Simulation summary

amorphous InGaZnO₄ cooled from the melt at 270 K/ps, O atom (neighbours In at 2.06 Å (which has 5 O), In at 2.06 Å (5 O), In at 2.10 Å (5 O); 3.3 Å from the defect) at an O vacancy (charge 0; the missing O was bonded to 2 In and 1 Ga; nearest metals Ga at 1.6 Å, In at 1.7 Å, In at 2.5 Å, In at 3.5 Å and In at 3.5 Å) by LAK on r2SCAN geometries (remark: such values missed their lab check; a learned potential made the glass) -> ¹⁷O quadrupole coupling C_Q (eQV_zz/h) 3.48 MHz, electric field gradient asymmetry parameter 0.53